First-principles data

crystal & space group & functional & remark & CaRu$_2$O$_6$–CaRu$_2$S$_6$ mixing energy (P-31m endmembers as reference) [meV per atom] \\
\hline
CaORu$_2$S$_5$ & Cm & r2SCAN meta-GGA & doubtful: the cell and its end members may not have kept one structure & 31.1 \\